First-principles data

Q: What does r2SCAN+rVV10 give for PtGa3(NO2)4(NO3)16 in C2?
A: The volume per atom is 12 Å3/atom.